We ran GGA-PBEsol on the band of the Mo-O stretch of O bonded to Mo and Si (mixed with the Si-O stretch of O bonded to Mo and Si; bend of OH bonded to Si; one mode per cell) at the reacting site before the step O-MoCl4* + BEt3 → O-MoEtCl3* + BEt2Cl (earlier: MoCl5 binds at O-H and loses Cl as HCl) on α-cristobalite SiO2(101) with 4.9 single silanols per nm² (1.6 nm² cell) and found that its mean length of the stretching bonds is 1.792 Å.
When the band of the N-H stretch of weakly hydrogen-bonded NH bonded to three Al (the higher in wavenumber of 2 such; one mode per cell) at the reacting site after the step O-H* + MoO2Cl2 → O-MoO2Cl* + HCl on AlN(10-10), with one OH on each top Al and one H on each top N (0.9 nm² cell) is calculated with r2SCAN+rVV10 (remark: the product may have lower forms), the mean length of the stretching bonds is 1.025 Å, the Cartesian force constant between the bond's two atoms (along the bond) is 37.7 eV/Å² and the hydrogen-bond length from H to O is 2.22 Å.
When the band of the symmetric Si-H stretch of SiH3 bonded to Si (one mode per cell) at the reacting site after the step Si2H6(g) → Si2H5* + H* (at two neighbouring top atoms (bare Si and bare Si)) on (111)-oriented silicon with hydrogen surface termination outside the reaction site (cell covering 1.2 square nanometres) is calculated with rev-vdW-DF2 (remark: the product may have lower forms), the mean length of the stretching bonds is 1.497 Å.
We ran GGA-PBEsol on the band of the C-H stretch of CH3 bonded to N (the higher in wavenumber of 2 such; one mode per cell) at the reacting site after the step SiMe3(NMe2) → SiMe3* + NMe2* on Ru(0001), with a quarter layer of O in hcp hollows (2×2) (cell covering 1.0 square nanometres) (remark: the product may have lower forms) and found that its mean length of the stretching bonds is 1.111 Å.
We ran r2SCAN+rVV10 on the band of the N-C stretch of CH2 bonded to C and N (mixed with the C-C stretch of CH3 bonded to C; the 3rd highest in wavenumber of 4 such; 2 modes per cell) at the reacting site after the step Hf(NEtMe)4 → Hf(NEtMe)3* + NEtMe* on bare (0001) facet of β-phase Si3N4 (cell covering 1.5 square nanometres) (remark: the product may have lower forms) and found that its mean length of the stretching bonds is 1.471 Å, its Cartesian force constant between the bond's two atoms (along the bond) is 16.4 eV/Å² and its share of the named motion in the band is 34 %.
We ran rev-vdW-DF2 on the band of the Hf-O stretch of OH bonded to Hf (3 modes per cell) on hydroxylated (-111)-oriented monoclinic HfO2 surface with 2.3 × 10¹⁴ terminal and 2.3 × 10¹⁴ bridging OH per cm² (cell covering 1.3 square nanometres) and found that its mean length of the stretching bonds is 2.050 Å.
We ran rev-vdW-DF2 on the band of the Al-O stretch of O bonded to Al, C and two Mo (mixed with the rock of CH3 bonded to C; skeletal bend at Mo bonded to Al, 10 Mo and O; the lower in wavenumber of 2 such; one mode per cell) at the reacting site after the step AlMe2(OiPr) → AlMe(OiPr)* + Me* on adsorbate-free Mo(110) (cell covering 1.1 square nanometres) (remark: the product may have lower forms) and found that its mean length of the stretching bonds is 1.896 Å.
We ran GGA-PBEsol on the band of the Ti-Cl stretch of Cl bonded to Ti (mixed with the Ti-Cl stretch of Cl bonded to Ga and Ti; Zn-O stretch of OH bonded to two Zn; the lower in wavenumber of 2 such; one mode per cell) at the reacting site after the step O-H* + TiCl4 → O-TiCl3* + HCl on amorphous InGaZnO4 surface with 6.9 OH groups per nm² (cell covering 1.2 square nanometres) (remark: one small patch, and a learned potential made the glass; the product may have lower forms) and found that its mean length of the stretching bonds is 2.298 Å.